cubic niobium(IV) carbide; rev-vdW-DF2; longitudinal sound speed cl 8.70 km s⁻¹; shear sound velocity 5.19 km s⁻¹; Debye characteristic temperature 760 K [lab value: Debye temperature 637 K (NaCl type, 298 K, diffraction, X-ray Debye-Waller factors)]